DFT results

GGA-PBEsol predicts that Ti2PtSi2 (Immm, #71) has an aggregate compressional wave velocity V_P of 6.274 km s⁻¹, a S-wave velocity of the polycrystalline material of 3.510 km s⁻¹ and a θ_D from the mean sound velocity of 474.5 K.